Simulation summary

Nd<sub>3</sub>Sb<sub>5</sub>O<sub>12</sub> [I-43m]; r²SCAN; vibrational free energy at 50 K 55 meV/atom; vibrational free energy at 100 K 53 meV/atom; vibrational free energy at 200 K 40 meV/atom; vibrational free energy at 298 K 19 meV/atom; vibrational free energy at 600 K -84 meV/atom; vibrational free energy at 1000 K -278 meV/atom
ordered Ba<sub>0.25</sub>Sr<sub>0.75</sub>F<sub>2</sub> [Pm-3m]; r²SCAN; vibrational free energy at 50 K 38 meV/atom; vibrational free energy at 100 K 36 meV/atom; vibrational free energy at 200 K 21 meV/atom; vibrational free energy at 298 K -4 meV/atom; vibrational free energy at 600 K -122 meV/atom; vibrational free energy at 1000 K -337 meV/atom
InCr<sub>2</sub>F<sub>6</sub> [C2]; r2SCAN+U; vibrational free energy at 50 K 47 meV/atom; vibrational free energy at 100 K 43 meV/atom; vibrational free energy at 200 K 26 meV/atom; vibrational free energy at 298 K 1 meV/atom; vibrational free energy at 600 K -116 meV/atom; vibrational free energy at 1000 K -330 meV/atom
RbPSeS<sub>2</sub> [Immm]; r2SCAN+rVV10; vibrational free energy at 50 K 37 meV/atom; vibrational free energy at 100 K 31 meV/atom; vibrational free energy at 200 K 8 meV/atom; vibrational free energy at 298 K -25 meV/atom; vibrational free energy at 600 K -166 meV/atom; vibrational free energy at 1000 K -412 meV/atom
K<sub>2</sub>NaBP<sub>2</sub> [C2/m]; r2SCAN+rVV10; vibrational free energy at 50 K 42 meV/atom; vibrational free energy at 100 K 38 meV/atom; vibrational free energy at 200 K 18 meV/atom; vibrational free energy at 298 K -12 meV/atom; vibrational free energy at 600 K -145 meV/atom; vibrational free energy at 1000 K -377 meV/atom
Sr<sub>2</sub>YAlS<sub>5</sub> [Cmc2<sub>1</sub>]; r²SCAN; vibrational free energy at 50 K 37 meV/atom; vibrational free energy at 100 K 34 meV/atom; vibrational free energy at 200 K 18 meV/atom; vibrational free energy at 298 K -9 meV/atom; vibrational free energy at 600 K -133 meV/atom; vibrational free energy at 1000 K -355 meV/atom
Sr<sub>7</sub>Zr(BO<sub>3</sub>)<sub>6</sub> [R-3]; r²SCAN; vibrational free energy at 50 K 85 meV/atom; vibrational free energy at 100 K 83 meV/atom; vibrational free energy at 200 K 73 meV/atom; vibrational free energy at 298 K 55 meV/atom; vibrational free energy at 600 K -31 meV/atom; vibrational free energy at 1000 K -198 meV/atom
IrSe<sub>2</sub>F [C2/m]; r²SCAN; vibrational free energy at 50 K 37 meV/atom; vibrational free energy at 100 K 34 meV/atom; vibrational free energy at 200 K 18 meV/atom; vibrational free energy at 298 K -8 meV/atom; vibrational free energy at 600 K -129 meV/atom; vibrational free energy at 1000 K -350 meV/atom
CaBi<sub>2</sub>HfO<sub>6</sub> [R3]; r²SCAN; vibrational free energy at 50 K 52 meV/atom; vibrational free energy at 100 K 49 meV/atom; vibrational free energy at 200 K 36 meV/atom; vibrational free energy at 298 K 14 meV/atom; vibrational free energy at 600 K -93 meV/atom; vibrational free energy at 1000 K -291 meV/atom
Ba<sub>3</sub>Te<sub>2</sub>O<sub>9</sub> [P6<sub>3</sub>/mmc]; r²SCAN; vibrational free energy at 50 K 59 meV/atom; vibrational free energy at 100 K 57 meV/atom; vibrational free energy at 200 K 44 meV/atom; vibrational free energy at 298 K 22 meV/atom; vibrational free energy at 600 K -79 meV/atom; vibrational free energy at 1000 K -270 meV/atom
Ag6AlF12 [R-3]; r²SCAN; vibrational free energy at 50 K 38 meV/atom; vibrational free energy at 100 K 34 meV/atom; vibrational free energy at 200 K 15 meV/atom; vibrational free energy at 298 K -14 meV/atom; vibrational free energy at 600 K -143 meV/atom; vibrational free energy at 1000 K -374 meV/atom
Sr<sub>6</sub>HoSc(BO<sub>3</sub>)<sub>6</sub> [R-3]; r²SCAN; vibrational free energy at 50 K 87 meV/atom; vibrational free energy at 100 K 85 meV/atom; vibrational free energy at 200 K 76 meV/atom; vibrational free energy at 298 K 59 meV/atom; vibrational free energy at 600 K -24 meV/atom; vibrational free energy at 1000 K -185 meV/atom